Computed values

Task: estimate the transition-state theory on HSE06-D3(BJ)//r²SCAN+rVV10 with a CCSD(T) cluster correction result for the reaction O-H* + SnMe4 → O-SnMe3* + CH4 (first ligand exchange) on α-cristobalite SiO2(101) with 4.9 single silanols per nm² (1.63 nm² cell) (remark: r2SCAN+rVV10 missed its lab check on barriers).
Answer: log10 k for the surface reaction of the adsorbed reactant (k in s⁻¹, 100 °C) -5.7, log10 k for the surface reaction of the adsorbed reactant (k in s⁻¹, 200 °C) -2.0, log10 k for the surface reaction of the adsorbed reactant (k in s⁻¹, 300 °C) 0.4 and log10 k for the surface reaction of the adsorbed reactant (k in s⁻¹, 400 °C) 2.0

Q: What does transition-state theory on HSE06-D3(BJ)//r²SCAN+rVV10 give for the etch step (*N)2(*NH)SnF + HF(g) + H2O(g) → (*N)2SnF2···*NH2 + H2O(g) (HF adding across the Sn-N back bond (to *NH), with H2O as the proton's relay; Sn in place of the reacting Si atom) on β-Si3N4(0001) with 6.0 NH2 and 6.0 NH per nm² (1.50 nm² cell) (remark: r2SCAN+rVV10 missed its lab check on barriers; a lower path may exist)?
A: The log₁₀ of the surface reaction rate constant k (s⁻¹) from the adsorbed state at 25 °C is -7.2, the log₁₀ of the surface reaction rate constant k (s⁻¹) from the adsorbed state at 250 °C is 1.0 and the log₁₀ of the surface reaction rate constant k (s⁻¹) from the adsorbed state at 600 °C is 5.4.